{"compound": "Ba2SrRuO6", "space_group": "R-3", "method": "HISS", "remark": "not the ground state", "maximum site-projected spin moment [μ_B]": 1.257}
{"compound": "In2Al3AsBi4", "space_group": "R3m", "method": "r2SCAN meta-GGA", "N(E) within ~0.2 eV of E_F [states/eV per atom]": 0.048}
{"compound": "LaPd3Si", "space_group": "P4mm", "method": "GGA-PBEsol", "lowest optical phonon frequency at Γ (imaginary shown as negative) [cm-1]": 87.51, "phonon-limited in-plane resistivity ρ_ab at 300 K [μΩ-cm]": 36.19, "phonon resistivity ρ_ph parallel to c at T = 300 K [μΩ-cm]": 20.12, "electron-phonon coupling constant λ": 0.426, "electron mean free path at 300 K [nm]": 6.052}
{"compound": "SrAu2GeS2Se2", "space_group": "C2", "system": "constrained to the SrAg2GeS2Se2 lattice", "method": "HSE06 hybrid DFT", "calculated energy band gap [eV]": 0.57}
{"compound": "AgGa4AlTe8", "space_group": "P-42m", "method": "GGA-PBEsol", "remark": "doubtful: the gap is so narrow that the bands may be inverted", "electron effective mass [m_e]": 0.09}
{"compound": "CaMnF6", "space_group": "R-3m", "system": "constrained to the SrMnF6 lattice", "method": "HSE06 hybrid DFT", "remark": "without LO-TO splitting", "highest phonon wavenumber at q = 0 (without LO–TO splitting) [cm-1]": 620}
{"compound": "FrYO2", "space_group": "P63/mmc", "method": "SG4", "calculated energy band gap [eV]": 2.57}
{"compound": "Pb2Mn2S3Te", "space_group": "Pm", "method": "r2SCAN meta-GGA", "remark": "not the ground state; doubtful", "electron effective mass [m_e]": 0.94}
{"compound": "La4Ag3Zn", "space_group": "P4/mmm", "method": "vdW-DF3-opt2", "formation enthalpy [eV atom⁻¹]": -0.29}
{"compound": "TiZrTa2Ge2", "space_group": "I4mm", "method": "HSE06 hybrid DFT", "cell volume per atom [Å³ per atom]": 17.8}
{"compound": "SC16 gallium(III) arsenide", "method": "r2SCAN meta-GGA", "lowest optical phonon frequency at Γ (imaginary shown as negative) [cm-1]": 71.64, "average κ_L at 300 K [W/(m K)]": 14.43, "average lattice thermal conductivity of the isotopically pure crystal at 300 K [W/(m K)]": 14.55, "expt.": "GaAs (F-43m): thermal conductivity = 0.46 W/(cm K) (300 K)"}
{"compound": "LiCu3", "space_group": "Pm-3m", "system": "+2.4% shear strain between [110] and [001]", "method": "SevenNet-0 (machine-learned potential)", "lowest optical phonon frequency at Γ (imaginary shown as negative) [cm-1]": 166.7}
{"compound": "ZrScAu2", "space_group": "P4mm", "method": "RPA@r²SCAN", "remark": "doubtful: the cell and its end members may not have kept one structure", "E_mix (ref. ZrAu and ScAu, both P4/nmm) [meV/atom]": 39.44}
{"compound": "AlInSi2S6", "space_group": "Cm", "system": "+2.4% strain applied along the [100] axis", "method": "MVS", "calculated energy band gap [eV]": 1.60}
{"compound": "GaCl2I", "space_group": "C2/m", "method": "DD-RSH-CAM", "calculated energy band gap [eV]": 5.96}
{"compound": "PdRh2", "space_group": "Immm", "method": "HSE12s", "calculated energy band gap [eV]": 0.00}